compound, symmetry, theory, resistivity times mean free path along worst axis [×10⁻¹⁶ Ω m²]
tetragonal Ca2IrIn8, #123, DFT (r2SCAN), 24.8
orthorhombic EuGe2, #65, DFT (r2SCAN), 27.6
monoclinic Zr2VS4, #12, DFT (r2SCAN), 56.9
MoSi2-type Au2Al, -, DFT (r2SCAN), 14.1